DFT results

amorphous InGaZnO4 quenched at 3 K/ps, O atom (bonded to 2 In and 1 Ga; 3.07 Å from the defect) at interstitial H (charge -1; as H on metal; nearest metals Ga at 1.7 Å, Zn at 1.9 Å, Ga at 2.4 Å, Ga at 2.6 Å and Ga at 3.2 Å) | r2SCAN meta-GGA (remark: not checked against measurements; a learned potential made the glass; usually not the lowest form at this charge; without the cell's charged background, about 0.2 eV higher per unit of positive charge; with the core hole its sign may differ) | initial-state O 1s binding-energy shift (relative to its element's mean in the defect-free film) -0.26 eV | initial-state O 1s binding-energy shift (relative to the same atom without the defect) -0.08 eV